Computed values

## Ti$_7$F$_{27}$ [C2]
r2SCAN+U results
formation energy: -3.57 eV/atom

## OsCrCeO$_6$ [P2$_1$/c]
r2SCAN+U results
formation energy: -2.36 eV/atom

## CsAuSb [Cmce]
r2SCAN meta-GGA results
formation energy: -0.56 eV/atom

## U$_2$Si [P-3m1]
r2SCAN meta-GGA results
formation energy: -0.04 eV/atom

## CuScGe [F-43m], spin polarisation off
r2SCAN meta-GGA results
formation energy: -0.63 eV/atom

## Zn$_2$Zr [P6$_3$/mmc]
r2SCAN meta-GGA results
formation energy: -0.36 eV/atom
experiment: Zn2Zr (Fd-3m): formation enthalpy = -148 kJ/mol (298 K)

## spinel Co$_2$MgO$_4$
r2SCAN meta-GGA results
formation energy: -1.84 eV/atom

## CsGaSn2Te6 [P1]
r2SCAN+rVV10 results
formation energy: -0.47 eV/atom

## Li$_3$Al$_2$P$_3$O$_{12}$ [P1]
r2SCAN meta-GGA results
formation energy: -2.69 eV/atom

## RbLiMg2Bi2 [P4/nmm]
HSEsol results
formation energy: -0.56 eV/atom

## Nb7C3Te8 [P-3m1]
DFT (PBE) results
formation energy: -0.50 eV/atom

## FeSc$_6$Sb [P2$_1$/m]
DFT (PBE) results
formation energy: -0.33 eV/atom

## TiAlKO$_4$ [P31c]
r2SCAN meta-GGA results
formation energy: -3.07 eV/atom

## Cr$_2$F$_5$ [C2/c]
r2SCAN meta-GGA results
formation energy: -2.93 eV/atom

## Os$_2$BaGe$_2$ [I4/mmm]
r2SCAN meta-GGA results
formation energy: -0.21 eV/atom

## AlZnSc [Cmcm]
r2SCAN meta-GGA results
formation energy: -0.47 eV/atom

## PtIBr [R-3]
r2SCAN+D4 results
formation energy: -0.21 eV/atom

## TcLi$_2$I$_6$ [P-31m]
r2SCAN+rVV10 results
formation energy: -0.66 eV/atom

## PbTlCl$_3$ [R3c]
HSEsol results
formation energy: -1.14 eV/atom

## CN$_2$S$_2$Cl$_2$ [Cmcm]
r2SCAN+D4 results
formation energy: 0.08 eV/atom

## (SI2)(POI3) [P1]
r2SCAN+D4 results
formation energy: -0.27 eV/atom

## NbVBr6 [C2]
r2SCAN+U+rVV10 results
formation energy: -1.08 eV/atom

## VTaF$_7$ [Cmcm]
r2SCAN+U results
formation energy: -3.26 eV/atom

## GaIr$_4$W$_2$V [Pmm2]
r2SCAN meta-GGA results
formation energy: -0.33 eV/atom

## Be$_6$C$_2$N [I4/mmm]
r2SCAN meta-GGA results
formation energy: -0.18 eV/atom

## CrTl$_3$Br$_4$Cl [C2/c]
r2SCAN+U+rVV10 results
formation energy: -0.99 eV/atom

## skutterudite CoP$_3$
r2SCAN meta-GGA results
formation energy: -0.51 eV/atom
experiment: formation enthalpy = -204.6 kJ/mol (298 K)

## CdGaAlS4 [P3m1]
HSEsol results
formation energy: -0.88 eV/atom

## Cs2NaTaS4 [Cmc21]
r2SCAN meta-GGA results
formation energy: -1.46 eV/atom

## NiCo$_2$Ta$_2$Si [C2/m]
r2SCAN meta-GGA results
formation energy: -0.43 eV/atom

## MnO$_3$H$_2$ [C2/m]
r2SCAN+U results
formation energy: -1.40 eV/atom

## L21 AlZrPd$_2$
DFT (PBE) results
formation energy: -0.81 eV/atom